Simulation summary

Rh, (0001)-cut slab, thickness ~11 Å, Ru replacing the outermost Rh atoms | GGA-PBE | N(E) within ~0.2 eV of EF 1.532 states/eV per atom
LiFe6Ge4 (R-3m), (0001) surface, 12.8 Å film | GGA-PBEsol | N(E) within ~0.2 eV of EF 0.800 states/eV per atom | maximum site-projected spin moment 2.010 μ_B